Calculated properties

At the MACE-MPA-0 (machine-learned potential) level, La2Au4AgAl [R-3m] shows a ΔE_f of -0.64 eV per atom.
According to r2SCAN+rVV10, HgSiNBi [P3m1] has a mean density of states in a window of roughly ±0.2 eV centred on E_F of 0.138 states/eV per atom.
At the r2SCAN level, In₄HfGeSi₂O₁₄ [Cm, #8] shows a V/N of 13.0 Å³ per atom.
According to PBEsol, CsSnClI2 [Pmmm] (+1% biaxial strain in the (001) plane, other dimensions held) has a calculated min. direct gap of 1.637 eV.
According to PET-OMat-S (machine-learned potential), AgCo₃ [Pmmm, #47] has a V/N of 12.7 Å³ per atom.
According to revTPSS, BaZrFe4P4 [C2/m] has a mean density of states in a window of roughly ±0.2 eV centred on E_F of 0.591 states/eV per atom.
At the r2SCAN level, AgCu4NiSn2 [Pm] shows a V/N of 14.6 Å³ per atom.
According to PBEsol, Al3GaAs4 [P-43m] (-1.5% biaxial strain in the (111) plane) (remark: doubtful) has an average high-frequency dielectric constant of 10.40.